First-principles data

1. Pb3Ge2Si (P3m1), (11-20) surface, 4.5 Å film: PBE specific surface energy 0.43 J m⁻²
2. tetragonal Fe₂CoNi(110) (P4/mmm, tetragonal), 8.1 Å thick: PBE (remark: doubtful: it includes the strain energy of another functional's geometry) specific surface energy 1.82 J m⁻²
3. CdZnS2 (P3m1), (11-20) surface, 3.9 Å film: PBE specific surface energy 0.24 J m⁻²
4. Ta (Im-3m), (110) surface, 13.9 Å film: MACE-MPA-0 (machine-learned potential) specific surface energy 2.21 J m⁻²; vs observed: Ta (bcc, Im-3m): mean surface energy = 2.9 J/m² (value for 0 K)
5. HP3-silicon disulfide(110), 13.4 Å thick: PET-OMat-S (machine-learned potential) specific surface energy 0.56 J m⁻²
6. orthorhombic ordered Ge₀.₅Sn₀.₅O₂(010) (Cmmm, orthorhombic), 10.0 Å thick: LDA specific surface energy 1.44 J m⁻²
7. tetragonal Ba₂Te₃(110) (I4₁md, tetragonal), 9.4 Å thick: PBE specific surface energy 0.30 J m⁻²
8. tetragonal ordered Sc₀.₈In₀.₂N(100) (I4/m, tetragonal), 14.4 Å thick: PBE specific surface energy 1.45 J m⁻²
9. orthorhombic TaW₂(001) (Fmmm, orthorhombic), 6.7 Å thick: PBE specific surface energy 3.50 J m⁻²
10. AgCuF4 (P21/c), (001) surface, 5.7 Å film: LDA (remark: doubtful: it includes the strain energy of another functional's geometry) specific surface energy 0.29 J m⁻²
11. monoclinic Mg₄Ni₃(110) (C2/m, monoclinic), 11.4 Å thick: PET-OMat-S (machine-learned potential) specific surface energy 1.03 J m⁻²
12. orthorhombic ordered InP₀.₆Sb₀.₄(100) (Imm2, orthorhombic), 4.3 Å thick: PBEsol specific surface energy 0.45 J m⁻²
13. orthorhombic ordered TiSi₀.₅Ge₀.₅(100) (Pmn2₁, orthorhombic), 5.5 Å thick: r2SCAN specific surface energy 1.74 J m⁻²
14. orthorhombic ZrPtSi(001) (Pnma, orthorhombic), 3.8 Å thick: PBE specific surface energy 2.06 J m⁻²
15. rhombohedral MgGeN₂ (magnesium germanium nitride) (R3m, rhombohedral), (112̄0) slab, 9.6 Å thick: PBEsol specific surface energy 1.22 J m⁻²
16. tetragonal TlGaSe₂ (thallium gallium diselenide) (I4/mcm, tetragonal), (100) slab, 7.8 Å thick: PBE (remark: doubtful: it includes the strain energy of another functional's geometry) specific surface energy 0.09 J m⁻²
17. CoNiSi2 (P21), (001) surface, 8.8 Å film: PBE (remark: doubtful: it includes the strain energy of another functional's geometry) specific surface energy 1.21 J m⁻²
18. LaFeSi (P4/nmm), (101) surface, 10.5 Å film: PW91 (remark: doubtful: it includes the strain energy of another functional's geometry) specific surface energy 1.42 J m⁻²
19. hexagonal tantalum disilicide(0001), 10.9 Å thick: SevenNet-l3i5 (machine-learned potential) specific surface energy 1.70 J m⁻²
20. B2 AlRu(110) (Pm3̄m, cubic), 10.6 Å thick: MACE-MPA-0 (machine-learned potential) specific surface energy 2.30 J m⁻²
21. cubic Mg₂Si (magnesium silicide) (Fm3̄m, cubic), (110) slab, 11.2 Å thick: PBEsol specific surface energy 0.90 J m⁻²
22. tetragonal RuNiAl₂(110) (P4/mmm, tetragonal), 6.3 Å thick: r2SCAN (remark: doubtful: it includes the strain energy of another functional's geometry) specific surface energy 2.12 J m⁻²
23. monoclinic Ca₃MnO₄(010) (C2/m, monoclinic), 5.0 Å thick: MACE-MPA-0+D3(BJ) (machine-learned potential) specific surface energy 1.76 J m⁻²
24. monoclinic AgPS₃(110) (C2/m, monoclinic), 11.3 Å thick: PBE specific surface energy 0.05 J m⁻²
25. trigonal Ta₆C₂N(112̄0) (P312, trigonal), 5.4 Å thick: PBE specific surface energy 3.39 J m⁻²
26. Co4SiGe3 (Cm), (010) surface, 7.3 Å film: r2SCAN (remark: doubtful: it includes the strain energy of another functional's geometry) specific surface energy 1.79 J m⁻²
27. tetragonal ordered Ge₀.₅Si₀.₅O₂(001) (P4̄2₁m, tetragonal), 11.2 Å thick: PET-OMat-S (machine-learned potential) specific surface energy 2.30 J m⁻²
28. wurtzite gallium arsenide(112̄0) (P6₃mc, hexagonal), 6.0 Å thick: PBE+D4 (remark: doubtful: it includes the strain energy of another functional's geometry) specific surface energy 0.80 J m⁻²; vs observed: GaAs (zinc-blende, F-43m): surface energy = 0.86 J/m² ((110) face)
29. monoclinic AgIn(100) (C2/m, monoclinic), 7.2 Å thick: PBEsol specific surface energy 0.64 J m⁻²
30. cubic Co₃Au(111) (Pm3̄m, cubic), 4.2 Å thick: PBE (remark: doubtful: it includes the strain energy of another functional's geometry) specific surface energy 1.72 J m⁻²
31. ZrCuSn2 (P4/nmm), (100) surface, 8.3 Å film: PBEsol specific surface energy 1.39 J m⁻²
32. orthorhombic LaTaO₄ (lanthanum tantalate) (Cmc2₁, orthorhombic), (010) slab, 22.0 Å thick: PBE (remark: doubtful: it includes the strain energy of another functional's geometry) specific surface energy 0.77 J m⁻²